Calculated properties

Compound & Symmetry & Case & Theory & Remark & Result \\
\hline
β-HgS & F$\bar{4}$3m & Hg vacancy (V$_\text{Hg}$) & HSE06 & - & (+1/+2) level relative to the valence band maximum 0.38 eV; (+1/+2) level's depth below the conduction band minimum 0.01 eV; (0/+1) level relative to the valence band maximum 0.39 eV; (0/+1) level's depth below the conduction band minimum 0.00 eV \\
monoclinic Ga$_{2}$O$_{3}$ & - & Ga-site Au (Au$_\text{Ga}$), site 4i at 0.34 0 0.19 & HSE06 & - & (-2/-1) level relative to the valence band maximum 3.62 eV; (-2/-1) level's depth below the conduction band minimum 0.59 eV \\
Mg$_{2}$Ti$_{3}$O$_{8}$ & P6$_{3}$mc & Mg-on-Ti antisite (Mg$_\text{Ti}$) & r2SCAN with HSE06 band edges & further charges may be stable & (-2/-1) level relative to the valence band maximum 1.67 eV; (-2/-1) level's depth below the conduction band minimum 2.72 eV \\
RbBS$_{3}$ & P2$_{1}$/c & B vacancy (V$_\text{B}$) & r2SCAN with HSE06 band edges & further charges may be stable & (0/+1) level relative to the valence band maximum 0.67 eV; (0/+1) level's depth below the conduction band minimum 2.80 eV; (-1/0) level relative to the valence band maximum 1.03 eV; (-1/0) level's depth below the conduction band minimum 2.44 eV; (-2/-1) level relative to the valence band maximum 2.45 eV; (-2/-1) level's depth below the conduction band minimum 1.02 eV \\